Computed values

r2SCAN+rVV10 run on Gd-substituted Al0.83Sc0.17N in the rocksalt structure (Gd cation-site fraction 12.5%), 0 GPa, Al34Sc8Gd6N48 quasirandom supercell, single configuration finished: average volume per cation = 19.83 Å³
HSE06 on r2SCAN geometries run on amorphous In-Ga-Zn-O (In:Ga:Zn = 2:1:1), O atom (bonded to 1 In, 1 Ga and 1 Zn; 3.37 Å from the defect) at interstitial H (charge -1; as a hydroxyl; nearest metals In at 2.6 Å, In at 2.7 Å, Zn at 2.8 Å, Ga at 2.8 Å and Zn at 3.2 Å) (remark: such values missed their lab check; a learned potential made the glass; it may ionize in a larger cell; metals trap two of the electrons, and in HSE06 such forms are almost never as stable as charge +1) finished: ¹⁷O NMR quadrupolar coupling parameter C_Q = 5.07 MHz
CCSD(T)//ωB97X-D3(BJ) run on gas-phase dissociative ionization e⁻ + ZrCl(NMe2) → ZrCl⁺ + NMe2 + 2 e⁻ (remark: not checked against measurements; a ground state's spin is unsure) finished: 0 K thermochemical limit for the reaction = 10.70 eV
r2SCAN+rVV10 run on (111) slab in vacuum with 5 cation layers cleaved from bulk cubic HfO2 (space group P-43m), NH groups replacing surface oxygen one for one, 2 per 44 Å² on each face (remark: not checked against measurements; the film left that phase as it relaxed, and what it became depends on the search) finished: excess normal force per unit width per face along the 7.16 Å cell edge (positive in tension) = 1.17 N/m, surface excess stress per side of the slab, at right angles to the 7.16 Å cell axis (negative if compressive) = 1.86 N/m, excess shear stress abs(σ12) per slab surface (axis 1 along the 7.16 Å lattice vector) = 1.49 N/m
GGA-PBEsol run on perovskite compound CaTiO3, (001) film clamped to the lattice of SrMoO3, space group Pmn21, pseudocubic axes a ≤ b (remark: the same calculation in r2SCAN+rVV10 missed its lab check; the cell is polar, so this may be a frozen ferroelectric's response; r2SCAN+rVV10 missed a lab check of how strain shifts anatase's soft mode) finished: frequency of the soft mode polarized along a = 135 cm-1, soft-mode wavenumber along b = 135 cm-1, wavenumber of the soft transverse optical phonon polarised along c = 151 cm-1, soft-mode dielectric strength normalised to the sum over all polar phonons (E ∥ a) = 0.11, ratio of the soft-mode dielectric strength to the ionic permittivity along b = 0.11, fractional soft-mode contribution to ε_ion along c = 0.18
HSE06-D3(BJ)//r2SCAN+rVV10 run on a-SiO2 (4.1 OH/nm²), reaction CHO2* + H2 → HCOOH + H* at a full inhibitor layer of HCOOH (bound by HCOOH + OH* → CHO2* + H2O; 4.1 per nm²), supercell area of 1.45 nm² (remark: r2SCAN+rVV10 missed its lab check on layers' densities and losses; one patch of a glass that a learned potential made; the slab has a lower form) finished: activation barrier relative to the adsorbed state = 1.18 eV, apparent barrier (transition state vs. separated reactants) = 1.06 eV, reaction energy from the separated reactants to the adsorbed products = 0.32 eV, reaction energy between isolated reactants and isolated products = 0.83 eV, gaseous product desorption energy = 0.51 eV
r2SCAN ΔSCF on r2SCAN+rVV10 geometries run on bare Si(100), with buckled dimers (p(2×2)), P atom (bonded to 2 Si of the surface) of reacted PCl3 (split into P (on Si) and 3 × Cl (on Si)), coverage 0.85 per nm² (remark: not checked against measurements; other products may be lower) finished: P 2p3/2 core-level shift with respect to P bound to 3 Cl atoms in gaseous PCl3 = -6.82 eV, initial-state contribution to the P 2p3/2 core-level shift relative to P bonded to 3 Cl in gas-phase PCl3 = -3.51 eV, P 2p3/2 core-level shift minus its initial-state part, relative to P bonded to 3 Cl in gas-phase PCl3 = -3.31 eV
HSE06-D3//r2SCAN+rVV10 run on SiCl4 on clean AlN(10-10), coverage 1.08 per nm², reacted: split into SiCl3 (on Al and N) and Cl (on Al), 1 Si-Cl bond opened (remark: not checked against measurements; other products may be lower) finished: energy change on reactive adsorption of the gas-phase molecule (negative if exothermic) = -3.96 eV